DFT results

At the r2SCAN meta-GGA level, BaAuZn3 (space group I4mm) shows a DOS within ~0.2 eV of EF of 0.559 states/eV per atom, a directionally averaged bare plasma frequency of 4.551 eV, a Drude ħω_p (ab-plane component) of 4.902 eV, a Drude plasma frequency for light polarized along c of 3.751 eV, a product of resistivity and electron mean free path, averaged over directions of 15.56 10⁻¹⁶ Ω m² and a basal-plane ρλ of 13.13 10⁻¹⁶ Ω m².